First-principles data

HgPdP<sub>4</sub> [Pc, monoclinic] / PW91 / volume: 19.1 Å³ per atom
ZnHg<sub>3</sub>Te<sub>4</sub> [P-4m2, tetragonal], under biaxial strain of +2.4% in the (001) plane / PET-OMAD-S (machine-learned potential) (remark: without LO-TO splitting) / highest zone-center phonon frequency: 164 cm⁻¹
Ni<sub>5</sub>Pt<sub>3</sub>Si<sub>4</sub> [P3m1, trigonal] / DFT (PBE) / density of states within about 0.4 eV of the Fermi level: 0.419 states/eV per atom
BaPbHf2O6 [P4/mmm] / DFT (PBE) / formation energy: -2.99 eV per atom
Al<sub>3</sub>Cu [Pm-3m, cubic] / PET-OMAD-S (machine-learned potential) / volume: 14.7 Å³ per atom
ZrS<sub>2</sub> [P2<sub>1</sub>/c, monoclinic] / DFT (r2SCAN) / calculated smallest direct gap: 1.264 eV
K5Cl3Br2 [Immm] / PET-OMat-S (machine-learned potential) / formation energy: -2.01 eV per atom
NiCoFe<sub>2</sub> [P3m1, trigonal] / revTPSS (remark: doubtful: it includes the strain energy of another functional's geometry) / formation energy: 0.17 eV per atom
PbSi<sub>4</sub>CGe<sub>4</sub> [R3m, rhombohedral], 6 GPa / rev-vdW-DF2 / lattice constant a: 3.448 Å / lattice constant c: 55.50 Å / density: 5.423 g/cm³ / mean distance to the nearest neighbour: 2.267 Å / shortest distance from Pb to its first shell of neighbours: 2.480 Å / longest distance from Pb to its first shell of neighbours: 2.480 Å
Ti<sub>3</sub>Sr<sub>2</sub>BaO<sub>9</sub> [P4/mmm, tetragonal], under biaxial strain of -0.8% in the (001) plane / PET-OMat-S (machine-learned potential) / volume: 12.4 Å³ per atom
Fe<sub>4</sub>NiMgO<sub>8</sub> [R3m, rhombohedral], +3.38% [11-20]/[0001] shear strain / DFT (PBE) / mean distance to the nearest neighbour: 1.951 Å / shortest distance from O to its first shell of neighbours: 1.894 Å / longest distance from O to its first shell of neighbours: 2.119 Å
Cd<sub>2</sub>SSe [I2<sub>1</sub>2<sub>1</sub>2<sub>1</sub>, orthorhombic], under biaxial strain of +1% in the (001) plane / DFT (r2SCAN) / mean electron effective mass: 0.12 electron masses
HfInN<sub>2</sub>F [P-6m2, hexagonal] / MS2 / calculated smallest direct gap: 0.591 eV
PdCoPtMn [P4mm, tetragonal], lattice parameters set to MnFeCoPd values / vdW-DF-C09 / density of states within about 0.2 eV of the Fermi level: 1.357 states/eV per atom / mean Fermi velocity: 2.205 10⁵ m/s / spin polarisation near the Fermi level: -41.99 % / largest spin moment on one atom: 3.450 μB
Ni<sub>5</sub>Mn<sub>2</sub>Sr<sub>2</sub>F<sub>18</sub> [P-1, triclinic] / PBE+U / formation energy: -2.88 eV per atom
Zr<sub>5</sub>HfN<sub>6</sub> [P-6m2, hexagonal], +2.25% [0001]/[1-100] shear strain / PET-OMat-S (machine-learned potential) / energy relative to the unstrained cell: 2.120 meV/atom / shear stress: 2.499 GPa